First-principles data

crystal  symmetry  case  theory  result
ordered Hf₀.₆Zr₀.₄S₁.₈Se₀.₂  P3m1  chlorine dopant on a sulfur site (site 7 of 9), 1 of 27 replaced  r²SCAN+rVV10  calculated E_LUMO − E_HOMO 0.000 eV
Pt₃S₄Se₄Ta  P3m1  tellurium dopant on a sulfur site (site 4 of 4), 1 of 12 replaced  r²SCAN+D3(BJ)  mean density of states in a window of roughly ±0.4 eV centred on EF 0.212 states/eV per atom